First-principles data

formula, system, functional, remark, result
non-crystalline SiOCN with 11 atom % H (represented by Si40O40N18C10H14), "reaction Si-C + NH3 → Si-NH2 + H-C of one molecule with one Si-C bond, at one 1.86 Å bond picked as typical, with the attacked Si bonded to 2 O, 1 N and 1 C, and the leaving C to 2 H and 2 Si at angles of 109°, 110° and 112° to the bond, with the molecule beside it, before it reacts", r2SCAN+rVV10, the glass is a bond-switching model, distance from the attacked Si to the leaving C 1.86 Å; distance from the attacked Si to the molecule's N 5.28 Å; distance from the molecule's N to the transferred H 1.02 Å; distance from the leaving C to the transferred H 4.25 Å
porous organosilicate glass (SiCOH) with two methyl groups to three Si (modelled as Si27C18O45H54), "reaction Si-CH3 + H2 → Si-H + CH4 of one molecule with one Si-CH3 bond, at one 1.84 Å bond picked as typical, with the attacked Si bonded to 3 O and 1 C, and the leaving C to 3 H and 1 Si at angles of 111°, 111° and 112° to the bond, with the molecule beside it, before it reacts", r2SCAN+rVV10, the glass is a bond-switching model, distance from the attacked Si to the leaving C 1.84 Å; distance from the attacked Si to the molecule's attacking H 5.47 Å; distance from the molecule's attacking H to the transferred H 0.74 Å; distance from the leaving C to the transferred H 4.26 Å